Calculated properties

HfRuCoZn in F-43m was studied in PBEsol, where its elastic modulus C44 equals 86.11 GPa, its direction-averaged Drude plasma frequency equals 4.270 eV, its direction-averaged ρλ equals 9.266 10⁻¹⁶ Ω m², its polycrystalline Poisson's ratio ν (Hill average) equals 0.338, its polycrystalline P-wave velocity equals 4.896 km s⁻¹ and its isotropic aggregate VS equals 2.420 km s⁻¹.
Within PBEsol, Cd2Zn2SeTe3 in P3m1 is found to have an elastic modulus C44 of 13.96 GPa, a polycrystalline Poisson's ratio ν (Hill average) of 0.338, a polycrystalline P-wave velocity of 3.446 km s⁻¹, an isotropic aggregate VS of 1.705 km s⁻¹ and a Debye characteristic temperature from elastic data of 184.3 K.
AuAg2Sn in P4/mmm was studied in PET-OMat-S (machine-learned potential), where its elastic modulus C44 equals 8.59 GPa, its polycrystalline Poisson's ratio ν (Hill average) equals 0.432, its polycrystalline P-wave velocity equals 2.873 km s⁻¹, its isotropic aggregate VS equals 0.994 km s⁻¹ and its Debye characteristic temperature from elastic data equals 125.1 K.
Within SevenNet-l3i5 (machine-learned potential), Pd4Pt4Ag in I4/mmm is found to have an elastic modulus C44 of 82.00 GPa, a highest Γ-point phonon frequency of the simulation cell of 173.7 cm^-1, an alloy formation enthalpy from the I4/mmm parent compounds Pt8Ag and Pd8Ag of -33.50 meV per atom, a polycrystalline Poisson's ratio ν (Hill average) of 0.379, a polycrystalline P-wave velocity of 4.167 km s⁻¹ and an isotropic aggregate VS of 1.839 km s⁻¹.